At the PBEsol level, CoCu4Al5 in C2/m shows a wavenumber of the lowest-lying optical phonon at the Brillouin zone centre (negative if imaginary) of 96.38 cm-1.